According to r2SCAN+rVV10, Ag and Hg on each other's sites in Ag<sub>2</sub>HgS<sub>4</sub>Sn (#121) (charge: 0) has an energy to exchange two nearby atoms of 0.18 eV.

At the r2SCAN+rVV10 level, Al and In on each other's sites in AlInSb<sub>2</sub> (#122) (charge: 0) shows an energy to exchange two nearby atoms of 0.10 eV.

At the DFT (r2SCAN) level, Mn and Pd on each other's sites in L10 MnPd (P4/mmm) (charge: 0) shows an energy to exchange two nearby atoms of 1.37 eV.

According to DFT (r2SCAN), Au and La on each other's sites in AuLa<sub>2</sub>OP<sub>2</sub> (#12) (charge: 0) (remark: ends as another defect, in which an exchanged atom lies far from the site that it was given) has an energy to exchange two nearby atoms of 3.46 eV.

At the DFT (r2SCAN) level, Ba and Sn on each other's sites in cubic perovskite BaO<sub>3</sub>Sn (charge: 0) shows an energy to exchange two nearby atoms of 7.17 eV.

At the DFT (r2SCAN) level, Al and Ta on each other's sites in AlC<sub>2</sub>Ta<sub>3</sub> MAX phase (charge: 0) shows an energy to exchange two nearby atoms of 3.31 eV.

At the r2SCAN+rVV10 level, As and Sb on each other's sites in AsIn<sub>2</sub>Sb (#115) (charge: 0) shows an energy to exchange two nearby atoms of -0.14 eV.

At the DFT (r2SCAN) level, Hf and O on each other's sites in polar orthorhombic HfO<sub>2</sub> (#29) (charge: 0) (remark: ends as another defect, in which an exchanged atom lies far from the site that it was given) shows an energy to exchange two nearby atoms of 17.27 eV.

At the r2SCAN+U level, Al and Mn on each other's sites in AlF<sub>5</sub>Mn (#63) (charge: 0) shows an energy to exchange two nearby atoms of 1.59 eV.

At the DFT (r2SCAN) level, Au and In on each other's sites in EuAuIn (Pnma) (charge: 0) shows an energy to exchange two nearby atoms of 0.56 eV.

At the DFT (r2SCAN) level, La and Y on each other's sites in LaO<sub>12</sub>Y<sub>7</sub> (#15) (charge: 0) shows an energy to exchange two nearby atoms of -0.04 eV.

According to DFT (r2SCAN), O and Te on each other's sites in Te2O5 (P21) (charge: 0) (remark: ends as another defect, in which an exchanged atom lies far from the site that it was given) has an energy to exchange two nearby atoms of 6.73 eV.

At the DFT (r2SCAN) level, Sn and Sr on each other's sites in O<sub>2</sub>Sn<sub>3</sub>Sr<sub>9</sub> (#164) (charge: 0) shows an energy to exchange two nearby atoms of 4.12 eV.

At the r2SCAN+rVV10 level, Rb and Sb on each other's sites in RbSbS2 (P-1) (charge: 0) shows an energy to exchange two nearby atoms of 0.90 eV.

At the DFT (r2SCAN) level, Rh and Si on each other's sites in CaRh2Si2 (I4/mmm) (charge: 0) shows an energy to exchange two nearby atoms of 3.60 eV.

According to DFT (r2SCAN), Ti and Zr on each other's sites in Zr3TiN4 (Pm-3m) (charge: 0) has an energy to exchange two nearby atoms of -0.20 eV.

At the DFT (r2SCAN) level, Os and Sb on each other's sites in OsSbSe (#14) (charge: 0) shows an energy to exchange two nearby atoms of 5.36 eV.

At the DFT (r2SCAN) level, As and Pt on each other's sites in CaPtAs (I41md) (charge: 0) shows an energy to exchange two nearby atoms of 1.60 eV.

At the r2SCAN+rVV10 level, As and Se on each other's sites in monoclinic As<sub>2</sub>Se<sub>3</sub> (charge: 0) shows an energy to exchange two nearby atoms of 1.44 eV.

According to DFT (r2SCAN), Si and V on each other's sites in hexagonal Si<sub>2</sub>V (charge: 0) has an energy to exchange two nearby atoms of 4.19 eV.

According to r2SCAN+U, O and P on each other's sites in MnO<sub>4</sub>P (#62) (charge: 0) (remark: ends as another defect, in which an exchanged atom lies far from the site that it was given) has an energy to exchange two nearby atoms of 9.28 eV.

At the DFT (r2SCAN) level, Rh and Y on each other's sites in C<sub>12</sub>Rh<sub>5</sub>Y<sub>8</sub> (#12) (charge: 0) shows an energy to exchange two nearby atoms of 3.52 eV.

At the DFT (r2SCAN) level, Ca and Hf on each other's sites in perovskite CaHfS<sub>3</sub> (charge: 0) shows an energy to exchange two nearby atoms of 1.53 eV.

According to DFT (r2SCAN), Sb and U on each other's sites in Ir<sub>3</sub>Sb<sub>4</sub>U<sub>3</sub> (#220) (charge: 0) (remark: Another defect let the crystal relax to a form that is 4 meV per atom lower, so the crystal may be unstable, though in a metal so small a gain may come from the sampling of k-points) has an energy to exchange two nearby atoms of 1.93 eV.

According to DFT (r2SCAN), K and Sc on each other's sites in KSc2F7 (Cmmm) (charge: 0) has an energy to exchange two nearby atoms of 2.74 eV.

At the DFT (r2SCAN) level, Y and Zn on each other's sites in OPYZn (#166) (charge: 0) shows an energy to exchange two nearby atoms of 4.77 eV.

According to DFT (r2SCAN), Gd and Ru on each other's sites in Gd<sub>2</sub>O<sub>6</sub>Ru (#15) (charge: 0) has an energy to exchange two nearby atoms of 2.65 eV.

According to DFT (r2SCAN), Ba and Nb on each other's sites in Ba3Nb16O23 (Cmmm) (charge: 0) (remark: ends as another defect, in which an exchanged atom lies far from the site that it was given) has an energy to exchange two nearby atoms of 7.02 eV.

At the DFT (r2SCAN) level, Co and Ni on each other's sites in thiospinel CoNi<sub>2</sub>S<sub>4</sub> (charge: 0) shows an energy to exchange two nearby atoms of -0.06 eV.

At the r2SCAN+rVV10 level, As and Hg on each other's sites in K4HgAs2 (R-3m) (charge: 0) shows an energy to exchange two nearby atoms of 0.98 eV.

At the DFT (r2SCAN) level, S and Zn on each other's sites in SZn (#156) (charge: 0) (remark: ends as another defect, in which an exchanged atom lies far from the site that it was given) shows an energy to exchange two nearby atoms of 7.28 eV.

At the DFT (r2SCAN) level, Si and Te on each other's sites in Sc7Si2Te2 (Imm2) (charge: 0) shows an energy to exchange two nearby atoms of 0.65 eV.